First-principles data

compound & system & method & remark & result \\
\hline
Ga–N bond cleavage in Ga(OH)F(H₂O)-NHGa(OH)₂(H₂O) (a cluster model of GaN) by HF together with H₃O⁺ in aqueous solution & pathway with the new ligand coordinating to the metal first, 3 additional explicit waters, preformed etchant complex at 1 mol/L & LC-ωPBE-D3(BJ)/SMD//B3LYP-D4 & this method missed its lab check; the metal has fewer neighbors than in many solids, so may react far more easily than its film; the metal may hold too few waters; ωB97M-V's barriers on metals are below measured ones; forms with a further bridge, which can be much lower, were left out & Gibbs free energy barrier at 25 °C (largest rise from the reactants or any preceding minimum) 79.4 kJ/mol; log10(k_Eyring/s⁻¹) per bond at 25 °C with 1 mol/L pre-associated etchant -1.1 \\
the aqueous cleavage of the In-O bond of In(OH)2(H2O)-OSn(OH)3 (a cluster model of an oxide of In, Ga, Zn or Sn, such as IGZO or ITO) by H2O2 (keeping its O-O bond) & 3 further explicit waters, etchant at 1 mol/L, an alternative to the lowest path found, a path on which the metal first binds the new group & ωB97M-V/SMD//B3LYP-D4 & this method missed its lab check; the metal has fewer neighbors than in many solids, so may react far more easily than its film; the metal may hold too few waters; ωB97M-V's barriers on metals are below measured ones; forms with a further bridge, which can be much lower, were left out & Gibbs free energy barrier at 25 °C (largest rise from the reactants or any preceding minimum) 57.3 kJ/mol \\
water attack on cluster-modeled ScN (ScCl₂(H₂O)-NHSc(OH)₂(H₂O)) with Sc-N bond rupture in aqueous solution & hydrolysis in pure water, 3 additional explicit water molecules & LC-ωPBE-D3(BJ)/SMD//B3LYP-D4 & this method missed its lab check; the metal has fewer neighbors than in many solids, so may react far more easily than its film; the metal may hold too few waters; ωB97M-V's barriers on metals are below measured ones; forms with a further bridge, which can be much lower, were left out & Gibbs free energy barrier at 25 °C (largest rise from the reactants or any preceding minimum) 64.0 kJ/mol; log10 of the reaction rate per bond in 1/s from the Eyring equation for pure water at 25 °C 1.6 \\
aqueous cleavage of the Si-C bond of Si(OH)2-CH2 in the ring Si(OH)2CH2(SiH2CH2) (a cluster model of SiC or SiCO) by acid hydrolysis with H3O⁺ & 3 additional explicit solvent waters, etchant standard state 1 mol/L, alternative (non-minimum) pathway, dissociative & ωB97M-V/C-PCM//B3LYP-D4 & this method missed its lab check; rough, as a constrained structure stands in for a saddle; probably too high, as the hydronium must stay beside the bond & Gibbs free energy barrier at 25 °C (largest rise from the reactants or any preceding minimum) 111.1 kJ/mol \\
the aqueous cleavage of the Si-H bond of SiH(GeH3)2-H (a cluster model of SiGe) by acid hydrolysis with H3O⁺ & 3 further explicit waters, etchant at 1 mol/L, direct path with no adduct & ωB97M-V/C-PCM//B3LYP-D4 & this method missed its lab check; probably too high, as the hydronium must stay beside the bond & Gibbs free energy barrier at 25 °C (largest rise from the reactants or any preceding minimum) 151.7 kJ/mol; decadic logarithm of the Eyring–Polanyi rate per bond in s⁻¹ at 25 °C with etchant at 1 mol dm⁻³ -13.8 \\
attack of HF on SiF₃-OTi(OH)₃ (a cluster representing titanium silicate) that breaks the Si–O bond in water & microsolvated by 3 extra waters, 1 mol/L etchant, associative route & LC-ωPBE-D3(BJ)/SMD//B3LYP-D4 & this method missed its lab check; the metal has fewer neighbors than in many solids, so may react far more easily than its film; the metal may hold too few waters; forms with a further bridge, which can be much lower, were left out & Gibbs free energy barrier at 25 °C (largest rise from the reactants or any preceding minimum) 39.6 kJ/mol; decadic logarithm of the Eyring–Polanyi rate per bond in s⁻¹ at 25 °C with etchant at 1 mol dm⁻³ 5.9 \\
aqueous-phase oxidation of SiH₂(GeH₃)-GeH₃ (a cluster representing SiGe) at the Si-Ge bond by the HO₂⁻ ion & stepwise oxidative pathway, 1 M etchant, 2 added explicit waters & r²SCAN-D4/SMD//B3LYP-D4 & this method missed its lab check; ωB97M-V's barriers for Ge and SiGe are far above those from measured etch rates & Gibbs free energy barrier at 25 °C (largest rise from the reactants or any preceding minimum) 32.6 kJ/mol; decadic logarithm of the Eyring–Polanyi rate per bond in s⁻¹ at 25 °C with etchant at 1 mol dm⁻³ 7.1 \\
Al–O bond cleavage in Al(OH)₂(H₂O)-OAl(OH)₂(H₂O) (a cluster model of Al₂O₃) by HBr in aqueous solution & etchant conc. 1 M, its parts pre-associated, 3 added explicit waters, alternate to the lowest path located, metal takes up the entering group first & ωB97M-V/C-PCM//B3LYP-D4 & this method missed its lab check; the vibrations don't confirm a saddle; the metal has fewer neighbors than in many solids, so may react far more easily than its film; the metal may hold too few waters; ωB97M-V's barriers on metals are below measured ones; forms with a further bridge, which can be much lower, were left out & Gibbs free energy barrier at 25 °C (largest rise from the reactants or any preceding minimum) 71.4 kJ/mol \\
reaction of aqueous H₂PO₄⁻ with the arsenic-doped oxide model cluster Si(OH)₃-OAs(OH)₂ that breaks the Si–O bond & microsolvated by 3 extra waters, 1 mol/L etchant, associative route & ωB97M-V/C-PCM//B3LYP-D4 & this method missed its lab check & Gibbs free energy barrier at 25 °C (largest rise from the reactants or any preceding minimum) 55.3 kJ/mol; decadic logarithm of the Eyring–Polanyi rate per bond in s⁻¹ at 25 °C with etchant at 1 mol dm⁻³ 3.1 \\
SiGe cluster model GeH₂(SiH₃)-H undergoing Ge-H oxidation by aqueous ClO⁻ & extra explicit H2O: 3, etchant: 1 mol/L, mechanism: one-step oxidation & LC-ωPBE-D3(BJ)/SMD//B3LYP-D4 & this method missed its lab check; B3LYP-D4 and ωB97M-V disagree, so the saddle may be misplaced; only the oxidant's O transfer was searched, and its Cl transfer may be much faster; ωB97M-V's barriers for Ge and SiGe are far above those from measured etch rates & Gibbs free energy barrier at 25 °C (largest rise from the reactants or any preceding minimum) 158.3 kJ/mol; decadic logarithm of the Eyring–Polanyi rate per bond in s⁻¹ at 25 °C with etchant at 1 mol dm⁻³ -14.9 \\
aqueous-phase reaction of OH⁻ with GeH₂(GeH₃)-GeH₃ (Ge cluster model) that breaks the Ge-Ge bond & direct path (no adduct), 1 extra explicit water, 1 M etchant & PBE0-D3(BJ)/SMD//B3LYP-D4 & this method missed its lab check; with so few waters the barrier may be far off; ωB97M-V's barriers for Ge and SiGe are far above those from measured etch rates & Gibbs free energy barrier at 25 °C (largest rise from the reactants or any preceding minimum) 87.5 kJ/mol; decadic logarithm of the Eyring–Polanyi rate per bond in s⁻¹ at 25 °C with etchant at 1 mol dm⁻³ -2.5 \\
H₃O⁺-assisted Ge–O bond scission of Ge(OH)₃-OH by aqueous HF & 1 M pre-complexed etchant, +3 explicit H2O, associative route, alternative to the lowest route found & r²SCAN-D4/SMD//B3LYP-D4 & this method missed its lab check & Gibbs free energy barrier at 25 °C (largest rise from the reactants or any preceding minimum) 28.5 kJ/mol \\
Sn-N scission by HF at an oxidized Sn nitride surface (aqueous, cluster model SnF₃-NHSn(OH)₃) & microsolvated by 3 extra waters, 1 mol/L etchant, metal binds the entering ligand first & ωB97M-V/SMD//B3LYP-D4 & this method missed its lab check; rough, as its top isn't a saddle; the metal has fewer neighbors than in many solids, so may react far more easily than its film; the metal may hold too few waters; ωB97M-V's barriers on metals are below measured ones; forms with a further bridge, which can be much lower, were left out & Gibbs free energy barrier at 25 °C (largest rise from the reactants or any preceding minimum) 96.0 kJ/mol; decadic logarithm of the Eyring–Polanyi rate per bond in s⁻¹ at 25 °C with etchant at 1 mol dm⁻³ -4.0 \\
peracetic acid oxidation of the Si-H bond of SiH(OH)₂-H in water & stepwise oxidative pathway, 1 M etchant, 3 added explicit waters & ωB97M-V/C-PCM//B3LYP-D4 & this method missed its lab check & Gibbs free energy barrier at 25 °C (largest rise from the reactants or any preceding minimum) 106.3 kJ/mol; decadic logarithm of the Eyring–Polanyi rate per bond in s⁻¹ at 25 °C with etchant at 1 mol dm⁻³ -5.8 \\
aqueous cleavage of the In-O bond of In(OH)2(H2O)-OSn(OH)3 (a cluster model of an oxide of In, Ga, Zn or Sn, such as IGZO or ITO) by water & hydrolysis in pure water, 3 additional explicit water molecules & r²SCAN-D4/SMD//B3LYP-D4 & this method missed its lab check; the metal has fewer neighbors than in many solids, so may react far more easily than its film; the metal may hold too few waters; ωB97M-V's barriers on metals are below measured ones; forms with a further bridge, which can be much lower, were left out & Gibbs free energy barrier at 25 °C (largest rise from the reactants or any preceding minimum) 46.5 kJ/mol; log10 of the reaction rate per bond in 1/s from the Eyring equation for pure water at 25 °C 4.7 \\
aqueous oxidation of the Si-C bond of Si(OH)₂F-CH₃ (a cluster model of a low-k organosilicate) by peracetic acid & microsolvated by 3 additional H2O, etchant at 1 M, multistep oxidative route, not the lowest identified & PBE0-D3(BJ)/SMD//B3LYP-D4 & this method missed its lab check & Gibbs free energy barrier at 25 °C (largest rise from the reactants or any preceding minimum) 133.0 kJ/mol \\